Compound; Space group; Case; Theory; Remark; Result; measured
monoclinic LiCaPr5C2Br10; Cm; -; r²SCAN; 4f moments left out; magnetic moment 0.00 μB per atom; -
monoclinic Ba3Sr4Ge13; P2_1/m; -; r²SCAN; -; formation enthalpy -0.56 eV atom⁻¹; -
cubic Hg3S2F2; I2_13; -; r²SCAN; -; "ρ 8.53 g/cm^3; formation energy with respect to competing phases -53 meV per atom; E_coh 2.17 eV atom⁻¹"; density 8.68 g/cm³ (cubic, calculated from lattice parameter, X-ray density)
Zn24Se6S17; Pm; neutral Zn vacancy, Zn-rich; r²SCAN; -; ΔE_f 0.50 eV; -
UTaC2; Pnma; (101) surface; r²SCAN; -; specific surface energy 2.50 J/m²; -
monoclinic La2RuVO6; P2_1/c; -; r²SCAN; -; formation enthalpy -2.86 eV atom⁻¹; -
rhombohedral Zn11Fe6Ti6O32; R32; -; r2SCAN+U; -; "largest local moment 4.01 μB; saturation magnetization 0.00 T; energy of the lowest non-ferromagnetic order relative to the ferromagnetic state -3 meV per magnetic atom"; -
hexagonal CsYSc4Zr2N8; P6_3/mmc; -; r²SCAN; -; "ρ 5.41 g/cm^3; formation energy with respect to competing phases 51 meV per atom; E_coh 6.25 eV atom⁻¹"; -
trigonal Ti2TaO2N; P3_121; -; r²SCAN; -; magnetic moment 0.00 μB per atom; -
triclinic LiCr4Rh(CO)20(C2HNF2)3(CN)F2; P1; -; r2SCAN+rVV10; -; formation enthalpy -0.72 eV atom⁻¹; -
orthorhombic KAlTeSe; Fmmm; -; r2SCAN+rVV10; -; magnetic moment 0.00 μB per atom; -
6H-BaTcO3; -; -; r²SCAN; -; mean atomic volume 13.6 Å3/atom; -
hexagonal Ti11Hg2Pb2B16; P-6m2; -; r²SCAN; -; magnetic moment 0.00 μB per atom; -
orthorhombic Ga3BO6; Pnma; -; HSE; -; "calculated minimum direct energy gap 5.01 eV; calculated band gap with SOC 4.92 eV"; -
rhombohedral InZr4N5; R-3m; -; r²SCAN; -; bulk modulus B 143 GPa; -
Ti2Os3Si; I4/mmm; -; r²SCAN; -; formation enthalpy -0.73 eV atom⁻¹; -
tetragonal Sc2O2Te; I4/mmm; -; HSE; -; calculated E_gap 0.55 eV; -
tetragonal Mg2SnSiN4; I-42m; -; r²SCAN; -; mean atomic volume 12.1 Å3/atom; -
tetragonal Ir3Pt19Cu2Si12; P-42m; -; r²SCAN; -; mean atomic volume 15.2 Å3/atom; -
ZnTiN2; P21; -; r2SCAN+rVV10; -; formation enthalpy -1.08 eV atom⁻¹; -
monoclinic Mg12TiV5O18; C2/m; -; r2SCAN+U; the magnetic order is undecided; "largest local moment 2.19 μB; saturation magnetization 0.03 T; energy of the lowest non-ferromagnetic order relative to the ferromagnetic state -135 meV per magnetic atom"; -
orthorhombic Ca3Nb2S7; Cmc2_1; -; r2SCAN+rVV10; -; "G 31 GPa; elastic modulus 81 GPa"; -
rhombohedral Cu3HfTa3O12; R3c; (10-11) face; r²SCAN; -; specific surface energy 0.87 J/m²; -
tetragonal CuPN2; I-42d; -; the study of doping limits (r2SCAN, against HSE06's band edges); -; "p-type pinning level E_pin − E_VBM -1.36 eV; CBM energy minus n-type Fermi-level pinning energy 2.32 eV"; -
KLiY2Ge2S6; P21/m; -; r2SCAN+rVV10; -; "G 19 GPa; elastic modulus 47 GPa"; -
hexagonal ZnScZr2N2; P6_3/mmc; -; r²SCAN; -; formation enthalpy -1.40 eV atom⁻¹; -
Cd3Sn2TeI4Br4; P-3m1; -; r2SCAN+rVV10; -; "G 9 GPa; elastic modulus 25 GPa"; -
Ti4SnSb3; P63/mmc; -; r²SCAN; -; "ρ 6.34 g/cm^3; formation energy with respect to competing phases 43 meV per atom; E_coh 4.18 eV atom⁻¹; D(E_F) 0.65 per eV per atom"; -
monoclinic B2Se3; Cc; (13-3) face; r²SCAN; -; "IE (semilocal DFT) 5.31 eV; E_vac − E_CBM (semilocal DFT) 3.78 eV"; -
tetragonal TiCo2Ni; P4/mmm; (111) face, slab: large; RPBE; -; RPBE adsorption energy of N -0.95 eV; -
tetragonal KMn2N2; I4/mmm; -; r²SCAN; -; mean atomic volume 15.1 Å3/atom; -
trigonal ScGeTe3; P-31m; -; r2SCAN+rVV10; -; mean atomic volume 31.1 Å3/atom; -